{"compound": "vitreous LaAlO3", "system": "one N2 molecule, at one cell's bottleneck, in a ring of 2 Al, 2 La and 4 O atoms, centred 1.66 Å from the nearest atom of the undisturbed glass, closest contact N to O 2.46 Å", "method": "r2SCAN+rVV10", "remark": "a learned potential made the glass; bonds of the glass change; a lower path may be missing", "length of the hop over the barrier [Å]": 2.8, "largest net move of an atom of the glass in the hop over the barrier [Å]": 1.1, "barrier of that single hop from its shallower side (at coarser settings) [eV]": 0.14, "barrier of that single hop from its deeper side (at coarser settings) [eV]": 1.91}
{"compound": "bond-switch-generated a-SiO2 of normal density", "system": "one Xe atom, at one cell's bottleneck, in a ring of 7 Si and 7 O atoms, centred 2.25 Å from the nearest atom of the undisturbed glass, closest contact Xe to O 2.77 Å", "method": "r2SCAN+rVV10", "remark": "the glass is a bond-switching model", "length of the hop over the barrier [Å]": 4.7, "largest net move of an atom of the glass in the hop over the barrier [Å]": 0.6, "barrier of that single hop from its shallower side (at coarser settings) [eV]": 0.98, "barrier of that single hop from its deeper side (at coarser settings) [eV]": 1.29}